Computed values

HSE06 on r²SCAN geometries gives a Zn atom (bonded to 4 O; 3.01 Å from the defect) at interstitial H (charge -1; as H on metal; nearest metals Zn at 1.7 Å, In at 1.8 Å, Ga at 3.0 Å, Zn at 3.0 Å and Ga at 3.5 Å) in amorphous InGaZnO4 (cooled at 270 K/ps) (remark: such values missed their lab check; a learned potential made the glass; usually not the lowest form at this charge) a ⁶⁷Zn quadrupolar coupling constant C_Q of -29.5 MHz.